{"formula": "ordered Mg₀.₂₅Zn₀.₇₅Se", "sg": "P-43m", "case": "argon in an interstitial position, an ordered alloy", "xc": "DD-RSH-CAM", "nearest-neighbor Ar-Mg distance (charge state 0) [angstrom]": 2.47}